{"compound": "tetragonal CoFe7(100) surface", "space_group": "I4/mmm", "system": "film 9.9 angstroms in thickness", "method": "PBEsol", "D(E) averaged from about 0.2 eV below to about 0.2 eV above E_F [states/eV per atom]": 1.009, "maximum spin magnetic moment on a single atom [μB]": 2.673}
{"compound": "VSn3SSe7", "space_group": "Cm", "system": "sheet, 1 layer", "method": "r²SCAN+D3(BJ)", "D(E) averaged from about 0.2 eV below to about 0.2 eV above E_F [states/eV per atom]": 0.177, "spin polarization near the Fermi level [%]": 43.56, "maximum spin magnetic moment on a single atom [μB]": 1.256}
{"compound": "tetragonal Ni2PtFeMn2(110) surface", "space_group": "P4mm", "system": "film 5.8 angstroms in thickness", "method": "PBEsol", "D(E) averaged from about 0.2 eV below to about 0.2 eV above E_F [states/eV per atom]": 0.895, "maximum spin magnetic moment on a single atom [μB]": 3.940}
{"compound": "monoclinic SnRuCe(010) surface", "space_group": "C2/m", "system": "film 9.5 angstroms in thickness", "method": "r²SCAN+rVV10", "D(E) averaged from about 0.2 eV below to about 0.2 eV above E_F [states/eV per atom]": 0.915}
{"compound": "orthorhombic CuGe2As3(100) surface", "space_group": "Imm2", "system": "film 5.9 angstroms in thickness", "method": "r2SCAN", "D(E) averaged from about 0.2 eV below to about 0.2 eV above E_F [states/eV per atom]": 0.415}
{"compound": "Sn3ScMg2", "system": "thin film exposing the (100) face, film thickness ca. 9 Å, Miller indices {110} referred to the underlying tetragonal lattice", "method": "HSE06", "D(E) averaged from about 0.2 eV below to about 0.2 eV above E_F [states/eV per atom]": 0.455}
{"compound": "tetragonal Ni5Pt3(110) surface", "space_group": "P4/mmm", "system": "film 7.5 angstroms in thickness", "method": "PBEsol", "D(E) averaged from about 0.2 eV below to about 0.2 eV above E_F [states/eV per atom]": 1.719, "spin polarization near the Fermi level [%]": -56.92, "maximum spin magnetic moment on a single atom [μB]": 0.745}
{"compound": "MnGe", "space_group": "P6/mmm", "system": "(10-10) surface, 11.6 Å film", "method": "r2SCAN", "D(E) averaged from about 0.2 eV below to about 0.2 eV above E_F [states/eV per atom]": 0.441, "spin polarization near the Fermi level [%]": -5.71, "maximum spin magnetic moment on a single atom [μB]": 3.150}
{"compound": "tetragonal Ru2YGeSi(100) surface", "space_group": "I4mm", "system": "film 6.2 angstroms in thickness", "method": "r2SCAN", "D(E) averaged from about 0.2 eV below to about 0.2 eV above E_F [states/eV per atom]": 0.643}
{"compound": "monoclinic TiSTe", "space_group": "P2/m", "system": "nanosheet, 4 layers thick", "method": "HSE06+D3(BJ)", "D(E) averaged from about 0.2 eV below to about 0.2 eV above E_F [states/eV per atom]": 0.138}
{"compound": "rhombohedral Sn2VSe6", "space_group": "R-3", "system": "nanosheet, 1-layer slab", "method": "rVV10", "remark": "not the ground state; doubtful", "D(E) averaged from about 0.2 eV below to about 0.2 eV above E_F [states/eV per atom]": 0.563}
{"compound": "tetragonal WNb4Si3(101) surface", "space_group": "I4/mcm", "system": "film 11.2 angstroms in thickness", "method": "SCAN+rVV10", "D(E) averaged from about 0.2 eV below to about 0.2 eV above E_F [states/eV per atom]": 0.493}
{"compound": "tetragonal ZnAgTi4(110) surface", "space_group": "P4/mmm", "system": "film 6.2 angstroms in thickness", "method": "HSE06", "D(E) averaged from about 0.2 eV below to about 0.2 eV above E_F [states/eV per atom]": 0.763}
{"compound": "tetragonal ZnIr3Ru2", "space_group": "P4/mmm", "method": "r²SCAN+SOC", "D(E) averaged from about 0.2 eV below to about 0.2 eV above E_F [states/eV per atom]": 0.682}
{"compound": "tetragonal Rh5Fe4Mg(110) surface", "space_group": "P4/mmm", "system": "film 8.4 angstroms in thickness", "method": "HSE03", "D(E) averaged from about 0.2 eV below to about 0.2 eV above E_F [states/eV per atom]": 0.333, "spin polarization near the Fermi level [%]": -46.24, "maximum spin magnetic moment on a single atom [μB]": 3.646}
{"compound": "FeCo2Ga", "space_group": "Fm-3m", "system": "(110) surface, 6.0 Å film", "method": "r2SCAN", "D(E) averaged from about 0.2 eV below to about 0.2 eV above E_F [states/eV per atom]": 0.527, "spin polarization near the Fermi level [%]": -27.94, "maximum spin magnetic moment on a single atom [μB]": 3.104}
{"compound": "monoclinic trivanadium tetrasulfide (V3S4)", "space_group": "C2/m", "system": "(010) surface, film 7.9 angstroms in thickness", "method": "SOGGA", "remark": "not the ground state; doubtful", "D(E) averaged from about 0.2 eV below to about 0.2 eV above E_F [states/eV per atom]": 0.585, "spin polarization near the Fermi level [%]": 36.53, "maximum spin magnetic moment on a single atom [μB]": 1.889}
{"compound": "orthorhombic NiZrGe(100) surface", "space_group": "Pnma", "system": "film 9.8 angstroms in thickness", "method": "PBEsol", "D(E) averaged from about 0.2 eV below to about 0.2 eV above E_F [states/eV per atom]": 0.603}
{"compound": "monoclinic AlLa2Si", "space_group": "P2_1/m", "method": "OFR2", "D(E) averaged from about 0.2 eV below to about 0.2 eV above E_F [states/eV per atom]": 0.923}
{"compound": "orthorhombic SnInCu2", "space_group": "Pmmn", "method": "HISS+SOC", "D(E) averaged from about 0.2 eV below to about 0.2 eV above E_F [states/eV per atom]": 0.277}
{"compound": "AgMgSr", "system": "thin film exposing the (100) face, roughly 8 angstroms thick, using the ordered phase's crystallographic axes", "method": "PBEsol", "remark": "doubtful", "D(E) averaged from about 0.2 eV below to about 0.2 eV above E_F [states/eV per atom]": 0.616}
{"compound": "rock-salt tin arsenide(110) surface", "system": "film 4.0 angstroms in thickness", "method": "PBEsol", "D(E) averaged from about 0.2 eV below to about 0.2 eV above E_F [states/eV per atom]": 0.788}
{"compound": "tetragonal Pd5Rh(101) surface", "space_group": "P4/mmm", "system": "film 5.3 angstroms in thickness", "method": "PBEsol", "D(E) averaged from about 0.2 eV below to about 0.2 eV above E_F [states/eV per atom]": 2.165}
{"compound": "tetragonal Mg2Ba3", "space_group": "P4/mmm", "method": "LDA", "D(E) averaged from about 0.2 eV below to about 0.2 eV above E_F [states/eV per atom]": 0.917}